Computed values

platinum aluminum indium silicide Pt6Al5In3Si (R3)
functional: DFT-HSE06
calculated band gap: 0.00 eV

InSn (Pmmn)
functional: DFT-r2SCAN
density of states within about 0.2 eV of the Fermi level: 0.446 states/eV per atom
mean Fermi velocity: 11.26 10⁵ m/s

tetragonal Pt2Si, Zn substituting for Pt (ZnPt), with 12.5% zinc
functional: DFT-PBEsol
density of states within about 0.4 eV of the Fermi level: 0.333 states/eV per atom

intermetallic ZrPtAl (P-62c), Au substituting for Pt (AuPt) (next to 6 Al and 3 Zr), 1 in every 12 substituted
functional: r2SCAN+SOC
density of states within about 0.4 eV of the Fermi level: 0.394 states/eV per atom

intermetallic La2In(0 0 1) (Pnma), 9.8 Å thick film
functional: DFT-HSE06
calculated band gap: 0.00 eV

titanium niobium oxide TiNbO4 (Pmma), (1 0 0) slab, 5.8 Å thick film
functional: DFT (LDA)
density of states within about 0.2 eV of the Fermi level: 0.446 states/eV per atom
largest spin moment on one atom: 0.001 μB

intermetallic CaLaPd4Ga2, (11-20)-oriented film, approximately 9 Å thick, with Ba on the outermost Ca sites
functional: vdW-DF-cx
work function: 2.70 eV

intermetallic MoCo3Al2(1 0 1) (P4/mmm), 7.9 Å thick film
functional: BLYP
remark: doubtful: it includes the strain energy of another functional's geometry
surface energy: 2.19 J/m2